Simulation summary

Within GGA-PBEsol, tetragonal ZnMgSe$_2$ in P4/mmm, No. 123 is found to have a density of 5.334 g/cm³ and a mean distance to the nearest neighbour of 2.679 Å. A sheet of ZrCl (+0.8% biaxial strain in its plane) was studied in r²SCAN (remark: doubtful), where its density of states within about 0.2 eV of the Fermi level equals 0.179 states/eV per atom. karrooite (MgTi2O5) in Cmcm (-1% biaxial strain in the (100) plane) was studied in GGA-PBE (remark: doubtful), where its hole mass (harmonic mean over directions) equals 1.043 m_e. Within PBE+D3(BJ), monoclinic ZnCdCl$_4$ in C2/m, No. 12 ((100) in-plane biaxial strain of +1.2%) is found to have a lattice constant a of 11.73 Å, a lattice constant b of 3.735 Å, a lattice constant c of 6.536 Å, a density of 3.776 g/cm³, a mean distance to the nearest neighbour of 2.520 Å and a shortest distance from Cd to its first shell of neighbours of 2.643 Å.